Calculated properties

We ran r²SCAN+rVV10 with HSE06 band edges on a Se-site vacancy (V_Se) in triclinic DyPSe3S (P-1) (crystallographic site 2i, (x, y, z) = (0.07, 0.04, 0.73)) (remark: further charges may be stable) and found that its ZPL energy for electron capture by the +1 charge state is 1.65 eV, its lattice relaxation energy for electron capture by the +1 charge state is 0.53 eV, its mean phonon energy ħω for electron capture at q = +1 is 27 meV, its lower bound on the HR factor for electron capture at charge +1 is 19.5, its classical electron capture barrier ΔEb (initial charge +1) is 0.58 eV and its emission peak energy for radiative electron capture in charge state +1 is 1.11 eV.